clean Ir(111), ordered monolayer of the carboxylic acid C12H24O3 (R-COOH → RCOO* + ½ H2, R = 11-hydroxyundecyl), 3.93 molecules per nm², 1 per cell; BEEF-vdW on rev-vdW-DF2 geometries (remark: not checked against measurements); work function of the uncoated surface: 5.71 eV
clean Ag(111), ordered monolayer of the sulfonic acid C10H5F17O3S (R-SO3H → RSO3* + ½ H2, R = 1H,1H,2H,2H-perfluorodecyl), 2.32 molecules per nm², 1 per cell; optB88-vdW on rev-vdW-DF2 geometries (remark: not checked against measurements; noisy by about 0.05 eV); work function of the uncoated surface: 4.80 eV
clean Cu(100), ordered monolayer of the alcohol C12H26O (R-OH → RO* + ½ H2, R = dodecyl), 5.26 molecules per nm², 2 per cell; optB88-vdW on rev-vdW-DF2 geometries (remark: not checked against measurements; noisy by about 0.05 eV); work function of the uncoated surface: 4.85 eV
bare RuAl(110), ordered monolayer of the thiol C6H6S (R-SH → RS* + ½ H2, R = phenyl), 3.99 molecules per nm², 2 per cell; optB88-vdW on rev-vdW-DF2 geometries (remark: not checked against measurements; r2SCAN+rVV10's magnetism here may be an artefact; noisy by about 0.05 eV); work function of the uncoated surface: 4.92 eV